First-principles data

Within r2SCAN's bands fitted to HSE06's (with spin-orbit coupling), PbGaSbO6 [P42nm] (temperature: 300, bands: hse06, carriers: electrons, doping: 19) is found to have a band gap of the bands used, in HSE06 with spin-orbit coupling of 1.84 eV.